According to PBEsol ΔSCF on r²SCAN+rVV10 geometries, a Ge atom (in GeH2; bonded to 2 H, and to 2 Ru of the surface) of reacted GeH4 (split into GeH2 (on Ru) and 2 × H (on Ru)) on clean RuAl(110) (coverage 1.00 × 10¹⁴ cm⁻²) (remark: not checked against measurements; a 3p hole stands in for the 3d one; other products may be lower) has a XPS chemical shift of Ge 3d5/2 vs. Ge bonded to 4 H in GeH4(g) (adsorbate-free surface work function added) of -3.44 eV.